Calculated properties

[r2SCAN meta-GGA] Sr3SiO in Pnma, No. 62: density = 3.97 g/cm3, energy above the convex hull of competing phases = -19 meV per atom, atomisation energy per atom = 4.07 eV per atom
[r2SCAN meta-GGA] zinc-blende CoN: density = 6.30 g/cm3, atomisation energy per atom = 4.65 eV per atom, DOS(EF) = 0.471 per eV per atom
[r2SCAN meta-GGA] CsInSn2S6 in P-31m, No. 162: density = 3.63 g/cm3, energy above the convex hull of competing phases = -21 meV per atom, atomisation energy per atom = 3.52 eV per atom; vs expt.: CsInSn2S6 (trigonal): density 3.681 g/cm³ (calculated from X-ray cell)
[DFT (PBE)] L12 Fe3Pt: density = 11.54 g/cm3, energy above the convex hull of competing phases = 48 meV per atom, atomisation energy per atom = 5.14 eV per atom, DOS(EF) = 1.11 per eV per atom
[r2SCAN meta-GGA] CaN in R-3m, No. 166: density = 2.88 g/cm3, energy above the convex hull of competing phases = 413 meV per atom, atomisation energy per atom = 3.88 eV per atom, DOS(EF) = 0.40 per eV per atom
[r2SCAN+rVV10] Ba2Au in Fm-3m, No. 225: density = 6.47 g/cm3, atomisation energy per atom = 3.25 eV per atom
[r2SCAN+U] Cu2Mn3O8 in C2/m: density = 5.33 g/cm3, energy above the convex hull of competing phases = 9 meV per atom; vs expt.: density 5.23 g/cm³ (monoclinic, single crystal, directly measured density, not X-ray)
[r2SCAN meta-GGA] Mo3Se4 in R-3: density = 6.46 g/cm3, atomisation energy per atom = 4.46 eV per atom, DOS(EF) = 0.507 per eV per atom; vs expt.: density 6.8 g/cm³ (X-ray density from lattice parameters)
[r2SCAN meta-GGA] Zr2IBr2Cl3 in Amm2, No. 38: density = 3.50 g/cm3, energy above the convex hull of competing phases = 7 meV per atom, atomisation energy per atom = 4.13 eV per atom
[r2SCAN meta-GGA] TiCo3Be2 in P-3m1, No. 164: density = 6.75 g/cm3, energy above the convex hull of competing phases = 43 meV per atom, atomisation energy per atom = 4.66 eV per atom, DOS(EF) = 0.36 per eV per atom
[r2SCAN+U] orthoferrite YFeO3: density = 5.67 g/cm3, energy above the convex hull of competing phases = -12 meV per atom; vs expt.: density 5.667 g/cm³ (perovskite, from unit-cell volume)
[DFT (PBE)] GdLu3O6 in R3: density = 9.03 g/cm3, energy above the convex hull of competing phases = 49 meV per atom, atomisation energy per atom = 6.95 eV per atom
[r2SCAN meta-GGA] Li2VHO2 in P-3m1: density = 3.14 g/cm3, energy above the convex hull of competing phases = 27 meV per atom, atomisation energy per atom = 4.49 eV per atom
[r2SCAN+D4] LiOH·H2O in Cmc21: density = 1.56 g/cm3; vs expt.: LiOH(H2O) (monoclinic, C2/m): density 1510 kg/m³, or 1.51 g/cm³ (298 K)
[r2SCAN meta-GGA] MgCuZn in Imma, No. 74: density = 5.72 g/cm3, atomisation energy per atom = 2.57 eV per atom, DOS(EF) = 0.23 per eV per atom
[r2SCAN meta-GGA] Cr2FeCoAs2 in I-42d: density = 7.03 g/cm3, energy above the convex hull of competing phases = 254 meV per atom, atomisation energy per atom = 3.77 eV per atom, DOS(EF) = 0.53 per eV per atom
[r2SCAN meta-GGA] Cs3MgCl5 in I4/mcm, No. 140: density = 3.13 g/cm3, energy above the convex hull of competing phases = 3 meV per atom, atomisation energy per atom = 3.40 eV per atom
[r2SCAN meta-GGA] SrCrSiO4 in C2/c, No. 15: density = 4.08 g/cm3, energy above the convex hull of competing phases = 87 meV per atom, atomisation energy per atom = 5.87 eV per atom
[r2SCAN+rVV10] tetragonal perovskite RbCaF3: density = 3.53 g/cm3, energy above the convex hull of competing phases = -10 meV per atom, atomisation energy per atom = 4.90 eV per atom; vs expt.: RbCaF3 (cubic perovskite, Pm-3m): density 3.429 g/cm³ (298 K, X-ray density)
[r2SCAN meta-GGA] Nb4O5 in P42/nmc, No. 137: density = 7.02 g/cm3, energy above the convex hull of competing phases = 1 meV per atom, atomisation energy per atom = 6.85 eV per atom
[r2SCAN meta-GGA] Y6NiGaGe in Immm, No. 71: density = 5.25 g/cm3, energy above the convex hull of competing phases = 43 meV per atom, atomisation energy per atom = 4.51 eV per atom, DOS(EF) = 0.86 per eV per atom
[r2SCAN meta-GGA] CeNiSn in Pnma, No. 62: density = 8.13 g/cm3, energy above the convex hull of competing phases = 27 meV per atom, atomisation energy per atom = 4.59 eV per atom, DOS(EF) = 1.12 per eV per atom
[r2SCAN+rVV10] Rb2TeI6 in I4/m, No. 87: density = 4.59 g/cm3, energy above the convex hull of competing phases = -54 meV per atom, atomisation energy per atom = 2.32 eV per atom
[rev-vdW-DF2] PbLuCuS3 in Cmcm, No. 63: density = 7.22 g/cm3, energy above the convex hull of competing phases = -16 meV per atom; vs expt.: PbLuCuS3 (phase not stated): density 7.124 g/cm³ (orthorhombic, calculated from X-ray cell)
[r2SCAN+rVV10] LiI7O18 in P3, No. 143: density = 5.15 g/cm3, atomisation energy per atom = 2.82 eV per atom
[r2SCAN meta-GGA] TiBi2 in Fddd, No. 70: density = 10.61 g/cm3, energy above the convex hull of competing phases = 2 meV per atom, atomisation energy per atom = 3.24 eV per atom, DOS(EF) = 0.40 per eV per atom
[r2SCAN meta-GGA] KPtF5 in C2/m, No. 12, no spin: density = 4.93 g/cm3, atomisation energy per atom = 3.58 eV per atom
[r2SCAN meta-GGA] ZrCoAl5 in P4/mmm, No. 123: density = 4.24 g/cm3, energy above the convex hull of competing phases = -8 meV per atom, atomisation energy per atom = 4.55 eV per atom, DOS(EF) = 0.29 per eV per atom
[r2SCAN+rVV10] MnFeO3(OH) in Pc, No. 7: density = 4.91 g/cm3, atomisation energy per atom = 4.89 eV per atom
[r2SCAN+rVV10] RbI3 in Pa-3, No. 205: density = 4.27 g/cm3, energy above the convex hull of competing phases = 25 meV per atom, atomisation energy per atom = 2.18 eV per atom
[r2SCAN+rVV10] TlLuZrS6 in Pmmm, No. 47: density = 5.44 g/cm3, energy above the convex hull of competing phases = 42 meV per atom, atomisation energy per atom = 4.84 eV per atom
[r2SCAN meta-GGA] AgCdF3 in R3c, No. 161: density = 6.13 g/cm3, energy above the convex hull of competing phases = 41 meV per atom, atomisation energy per atom = 3.23 eV per atom